Computed values

Q: What does RPBE//rev-vdW-DF2 give for the reaction Si2H6* → 2 SiH3* on Ni/Si-terminated NiSi(111) precovered with 0.6 iPr-dad per nm² (1.54 nm² cell, iPr-dad: 1,4-diisopropyl-1,4-diazabutadiene)?
A: The reverse activation barrier from the separately adsorbed products is 2.21 eV and the transition-state energy referenced to the vapour-phase reactant is 1.02 eV.

Q: What does r2SCAN meta-GGA give for vacant N site near the boundary between Si₃N₄ and GaN(11̄00) (1.3 Å from interface 2 in a-Si₃N₄, coordinated by 3 Si) (remark: one site in one model; the defect moves or rebonds away from this site; not converged with the cell's size; the same calculation in HSE06 missed its lab check)?
A: The U_eff = E(q+1) + E(q−1) − 2E(q) at q = +2 is -0.01 eV and the U_eff = E(q+1) + E(q−1) − 2E(q) at q = +1 is 2.05 eV.

Task: estimate the r2SCAN meta-GGA result for the Hᵢ-Oᵢ associate in β-gallium sesquioxide (total magnetic moment 1 μB for q = 0 and 0 μB for q = -1, metastable configuration at q = -1) (remark: one charge is never the lowest (negative U); this method missed its lab check).
Answer: (0/-) CTL above the VBM 1.66 eV and (0/-) CTL below the CBM 1.36 eV

Task: estimate the r2SCAN on r2SCAN+rVV10 geometries result for a free-standing (101) film of 8 cation layers cut from polar orthorhombic (Pca21) ZrO2 (polar axis c, with 5 H2O taken up on each face per 37 Å² cell) (remark: not checked against measurements; includes the effect of the field from its faces' net charge; it may have no barrier to the lower form; only metastable).
Answer: surface excess energy per unit area relative to the parent crystal and gaseous H₂O at 0 K, averaged over both sides -0.638 J/m2 and relative energy (references: bulk monoclinic P21/c and free H₂O, 0 K) -134.5 meV per cation

Q: What does r2SCAN+rVV10 give for the removal of one surface atom as SiI(g) on I-adsorbed Si(111) (θ = 1.3 I/nm², clean starting surface: 2×2 with adatoms and rest atoms) (simulation cell with a 1.53 nm² cross-section parallel to the surface) (remark: not checked against measurements; a rebuilt layer, which a real surface needn't reach; an upper bound; its electronic state is in doubt)?
A: The E_rem, lowest value among the sites found, any ligands sourced from the surface is 6.40 eV.

Task: estimate the ωB97X-D3(BJ) result for the gas-phase abstraction W((CH3)3CN)2(N(CH3)2)2 + OH → W(CH3C(CH2)(CH3)N)((CH3)3CN)(N(CH3)2)2 + H2O.
Answer: Hirshfeld charge q(W) in the first product 0.65 e, newly formed O–H bond distance in product 2 0.96 Å, O-H Mayer BO (bond formed, product 2) 1.00 and Hirshfeld atomic charge of O in the second reaction product -0.33 e

Task: estimate the ωB97M-V/C-PCM//B3LYP-D4 result for the aqueous cleavage of the Si-C bond of Si(OH)3-CH3 (a cluster model of a low-k organosilicate) by water (6 further explicit waters, in pure water, dissociative path) (remark: this method missed its lab check; no saddle was found, so a constrained structure stands in for it).
Answer: ΔG‡(TS2) with respect to the separated reactants for Si–O bond formation at 25 °C 130.4 kJ/mol

Task: estimate the r2SCAN meta-GGA result for an O atom (neighbours Ga at 1.82 Å (which has 4 O), Zn at 1.98 Å (4 O), In at 2.15 Å (3 O); 3.28 Å from the defect) at an O vacancy holding one H (charge 0; as H on metal; the missing O was bonded to 1 Ga and 2 Zn; nearest metals Ga at 1.7 Å, Zn at 2.8 Å, Zn at 2.8 Å, In at 3.0 Å and In at 3.6 Å) in underdense amorphous InGaZnO₄ of density 4.75 g/cm³ (remark: not checked against measurements; a learned potential made the glass; this form is never the stable one in HSE06).
Answer: ¹⁷O Fermi contact term -59.8 MHz, principal ¹⁷O hyperfine coupling constant of smallest magnitude -45.0 MHz, principal ¹⁷O hyperfine coupling constant of intermediate magnitude -45.3 MHz and largest-magnitude principal value of the ¹⁷O hyperfine tensor -89.1 MHz

Q: What does r2SCAN meta-GGA give for the S(O)-Fᵢ associate in m-hafnium(IV) oxide (ground-state configuration in each charge state) (remark: not checked against measurements)?
A: The (+/-) CTL above the VBM is 1.93 eV, the pressure coefficient of the (+1/-1) charge transition level with respect to the valence band edge is -22 meV/GPa and the pressure coefficient of the energy separation from the (+1/-1) level up to the CBM is 27 meV/GPa.

Q: What does r2SCAN meta-GGA give for Re in solid solution in V₂N (divanadium nitride) [P3̄1m, #162] (element-rich limits at μ_i = μ_i(pure element) or where a vacancy formation energy reaches zero, other compounds neglected) (remark: this method missed its lab check)?
A: The equilibrium activation energy for diffusion by the V vacancy mechanism, relative to its most stable site (V-rich limit) is 5.73 eV and the activation energy for V-vacancy-mediated diffusion at equilibrium under N-rich conditions, referenced to the most stable site is 4.09 eV.

Q: What does r2SCAN meta-GGA give for a Zn atom (bonded to 5 O; 3.75 Å from the defect) at an O vacancy holding one H (charge -1; as H on metal; the missing O was bonded to 1 In and 3 Zn; nearest metals In at 1.7 Å, Zn at 1.9 Å, Zn at 2.0 Å, Zn at 2.2 Å and Zn at 3.1 Å) in amorphous In-Zn-O with In:Zn = 1:3 (remark: not checked against measurements; a learned potential made the glass; it may ionize in a larger cell; metals trap two of the electrons, and in HSE06 such forms are almost never as stable as charge +1; without the cell's charged background, about 0.2 eV higher per unit of positive charge; with the core hole its sign may differ)?
A: The initial-state ΔBE(Zn 1s) vs. the Zn mean in the defect-free film is -0.14 eV and the initial-state Zn 1s core-level binding energy shift relative to the same atom in the defect-free structure is -0.07 eV.

Task: estimate the RPBE//rev-vdW-DF2 result for AlI₃* → AlI₂* + I* over Al-terminated Al₃Ta(110) in the presence of 8.6 CH₃O per nm² (1.4 nm² of surface per periodic cell) (remark: the layer has a lower arrangement that the search missed; the surface itself rearranges; only an estimate, as no saddle converged; it binds differently on the clean surface).
Answer: transition-state destabilization relative to the clean surface, both energies referenced to the gas (positive = less stable) 3.17 eV

Q: What does harmonic transition-state theory on rev-vdW-DF2 give for SiF₃CH₃* → SiF₂CH₃* + F* on the Mo/Si-terminated (110) surface of tetragonal MoSi₂ (remark: this method missed its lab check on barriers; DFT didn't follow the whole path)?
A: The log10 k_f(200 °C) in s⁻¹ is 5.6, the log10 k_f(300 °C) in s⁻¹ is 6.8, the log10 k_f(400 °C) in s⁻¹ is 7.6, the common logarithm of the rate constant of the back reaction in s⁻¹ per site, at 300 °C and unit coverages is 6.2 and the log10 of the reaction probability per incident gas molecule at 300 °C is -5.8.

Q: What does G0W0@ωB97X-D3(BJ)//ωB97X-D3(BJ) give for gaseous Zn(Me-amd)2 (name: bis(N,N'-dimethylacetamidinato)zinc) (remark: not checked against measurements)?
A: The binding energy of occupied level 14, counted from the highest, with levels of like energy grouped is 15.1 eV, the binding energy of occupied level 15, counted from the highest, with levels of like energy grouped is 15.5 eV, the binding energy of occupied level 16, counted from the highest, with levels of like energy grouped is 15.8 eV, the binding energy of occupied level 17, counted from the highest, with levels of like energy grouped is 16.2 eV, the binding energy of occupied level 18, counted from the highest, with levels of like energy grouped is 16.9 eV and the binding energy of occupied level 19, counted from the highest, with levels of like energy grouped is 17.0 eV.

Task: estimate the HSE06//r2SCAN+rVV10 result for β-Si₃N₄(101̄0) with surface densities of 4.5 nm⁻² NH₂ and 4.5 nm⁻² NH, following replacement of 4.5 nm⁻² NH₂ with Br (simulation cell with a 1.32 nm² cross-section parallel to the surface).
Answer: valence band edge of the top half of the slab, referenced to the vacuum level -6.90 eV and E_LUMO − E_vac for the upper half of the slab -1.59 eV

Task: estimate the rev-vdW-DF2 result for the band of the C-H stretch of CH bonded to three C (the lower in wavenumber of 2 such; one mode per cell) at the reacting site after the step C-H* + Hf(NMe2)4 → C-Hf(NMe2)3* + HNMe2 on diamond(111) with each topmost C atom bonded to one H atom (cell covering 0.9 square nanometres) (remark: not checked against measurements; the product may have lower forms).
Answer: IR intensity per cell with the field normal to the surface 20 km/mol

Task: estimate the transition-state theory with Eckart tunneling on PW6B95-D3(BJ)//ωB97X-D3(BJ) result for the abstraction reaction Cu(dmap)2 + CH₃ -> Cu(CH₃N(CH₃)CH₂C(CH₃)O)(dmap) + CH₄ (gas phase) (dmap: 1-dimethylamino-2-propoxide) (remark: not checked against measurements; spin-contaminated).
Answer: log₁₀[k_∞(100 °C)/(cm³ molec⁻¹ s⁻¹)] -14.9, log₁₀[k_∞(200 °C)/(cm³ molec⁻¹ s⁻¹)] -14.6, log₁₀[k_∞(300 °C)/(cm³ molec⁻¹ s⁻¹)] -14.3 and log₁₀[k_∞(400 °C)/(cm³ molec⁻¹ s⁻¹)] -14.1

Task: estimate the PBEsol (partly with r2SCAN force constants) + T-matrix and Boltzmann transport result for the Alᵢ defect in MgO (magnesium monoxide) [Fm3̄m, #225] (q = +1, defect density 1×10²⁰ cm⁻³, without phonon-carrier scattering) (remark: the same calculation in r2SCAN missed its lab check on dopants that give free carriers; the defect's scattering is probably a little low).
Answer: k_L (T = 300 K, boundary scattering length 20 nm) 13.0 W m-1 K-1, k_L (T = 300 K, boundary scattering length 100 nm) 18.0 W m-1 K-1 and k_L (T = 300 K, boundary scattering length 1000 nm) 23.2 W m-1 K-1

Task: estimate the harmonic transition-state theory on optB88-vdW//rev-vdW-DF2 result for the reaction (Cp)* → CHCHCHCHCH* on Al-terminated Ni2Al3(10-11) (remark: the same calculation in rev-vdW-DF2 missed its lab check on barriers).
Answer: log10 k_f(200 °C) in s⁻¹ -3.4, log10 k_f(300 °C) in s⁻¹ -0.4, log10 k_f(400 °C) in s⁻¹ 1.7 and log10 of the reverse rate coefficient in s⁻¹ at 300 °C 0.4

Q: What does RPBE//r2SCAN+rVV10 give for the reaction H(g) → H(surface) on Ge(110):H with one H on every top-layer Ge atom, plus 4.4 adsorbed H per nm² (simulation cell with a 1.36 nm² cross-section parallel to the surface) (remark: r2SCAN+rVV10 missed its lab check on metals; a rebuilt layer, which a real surface needn't reach)?
A: The mean reaction energy between zero coverage and this coverage is -2.06 eV.

Q: What does HSE06 on r2SCAN geometries give for mode I cleavage on (111) in AlN (aluminium nitride) [F4̄3m, #216] (cleaved along a stepped path, lateral cell parameters 6.18 Å, 6.18 Å and 60°) (remark: not checked against measurements; may depend on the slab's thickness)?
A: The relaxed work of separation W_sep for the lowest-energy structure found with r2SCAN (both surfaces combined) is 5.89 J/m2.

Task: estimate the rev-vdW-DF2 result for CH₃CH₂O on F-precovered Ru(0001) (11.8 F/nm²) (1.02 nm² of surface per periodic cell).
Answer: Bader charge on the adsorbate (net) -0.24 e, adsorption-induced work function change -0.84 eV and wavenumber of the stiffest harmonic adsorbate mode 3075 cm-1

Task: estimate the r2SCAN meta-GGA result for the Si(Ge)-Y(Ge) associate in α-quartz germanium(IV) oxide (charge -1, C1 symmetry, local vibrational mode: the highest of 7, mainly a stretch of O-Si) (remark: its lab check passed, but had no case like this; the structure may be metastable in r2SCAN).
Answer: isotopic shift Δν in the harmonic approximation (³⁰Si relative to ²⁸Si at the Si atom of the defect) -12.1 cm-1 and change in harmonic vibrational frequency on ¹⁸O labelling of one ¹⁶O lying 1.58 Å from the Si of the defect -27.7 cm-1

Task: estimate the r2SCAN meta-GGA result for Ge at the Σ3 (112)[1-10] symmetric tilt grain boundary in fcc Cu (one solute atom per 0.63 nm²) (remark: not checked against measurements).
Answer: surface segregation energy from a substitutional site in bulk Cu, solute at its most stable site on either fracture surface (negative if bound) -0.91 eV

Q: What does HSE06//r2SCAN+rVV10 give for α-quartz SiO2(10-10) with 7.6 vicinal silanols per nm², after replacing 5.3 OH per nm² by F (simulation cell with a 1.31 nm² cross-section parallel to the surface)?
A: The valence band edge of the top half of the slab, referenced to the vacuum level is -9.66 eV and the E_LUMO − E_vac for the upper half of the slab is -1.62 eV.

Q: What does PBEsol on r2SCAN+rVV10 geometries give for a shorted capacitor of polar (Pca21) Hf0.5Zr0.5O2 (001) between TaN(110) electrodes (8 cation planes thick, ordered alloy, rock-salt TaN strained to fit the film, abrupt single-domain model, polarization counted from cubic fluorite) (remark: not checked against measurements)?
A: The out-of-plane electric field in the film (negative when opposite to the polarization) is -4.1 MV/cm.

Task: estimate the HISS result for a-In-Y-O (In:Y = 5:1) containing an H_i defect (remark: a learned potential made the glass; not checked against measurements).
Answer: standard deviation over sites of the lowest single-hop barrier for proton transfer to another O, charge +1 0.28 eV

Task: estimate the r2SCAN meta-GGA result for an O atom (bonded to 2 In and 1 Zn; 3.59 Å from the defect) at interstitial H (charge -1; as H on metal; nearest metals Zn at 1.7 Å, Zn at 1.8 Å, In at 3.0 Å, Ga at 3.0 Å and In at 3.2 Å) in amorphous mixed oxide of indium, gallium and zinc in the atomic proportions 2:1:2 (remark: such values missed their lab check; a learned potential made the glass; usually not the lowest form at this charge).
Answer: ¹⁷O QCC (C_Q) 5.78 MHz and η_Q 0.86

Task: estimate the rev-vdW-DF2 result for RhF₆(ads) → RhF₅(ads) + F(ads) on Rh(111) at a H precoverage of 9.9 nm⁻² (1.01 nm² of surface per periodic cell) (remark: this method missed its lab check on clean surfaces' barriers).
Answer: forward activation barrier from the adsorbed reactant 0.68 eV

Task: estimate the LAK on r2SCAN geometries result for a Ga atom (bonded to 3 O and 1 H; to 4 O without the defect; 1.77 Å from the defect) at an O vacancy holding one H (charge +1; as H on metal; the missing O was bonded to 3 Ga; nearest metals Ga at 1.8 Å, Ga at 2.0 Å, Ga at 2.5 Å, Ga at 3.4 Å and In at 3.6 Å) in amorphous mixed oxide of indium, gallium and zinc in the atomic proportions 1:4:1 (remark: such values missed their lab check; a learned potential made the glass).
Answer: nuclear quadrupole coupling constant C_Q of ⁷¹Ga 27.1 MHz

Q: What does r2SCAN+rVV10//rev-vdW-DF2 give for HI on the (110) surface of molybdenum precovered with 3.6 PF₃ species per nm² (1.12 nm² of surface per periodic cell) (remark: the same calculation in rev-vdW-DF2 missed its lab check on clean surfaces)?
A: The adsorption energy, with more negative values meaning stronger binding is -1.11 eV.

Q: What does LC-ωPBE-D3(BJ)/SMD//B3LYP-D4 give for the aqueous cleavage of the Si-Si bond of Si(OH)3-SiH2CH3 (a cluster model of carbon-doped silicon) by HF2⁻ (3 further explicit waters, etchant at 1 mol/L, associative path) (remark: this method missed its lab check; the change with temperature is unreliable)?
A: The common logarithm of the transition-state theory (TST) rate per bond per second in 1 molar etchant at 80 °C is -5.0.